Computed values

Crystal & Theory & Remark & Closest Ru contact distance at the base of the step [angstrom] & Bader charge at the step's foot [e] & Absolute value of the Hirshfeld magnetic moment at the step's foot [μB] \\
\hline
single ruthenium adatom at the Ni-substituted A step (square microfacet) of Ru(0001), Ni in every third edge site & DFT-PBEsol & functionals disagree on its spin; the added element's arrangement is assumed & 2.44 & -0.04 & 0.00 \\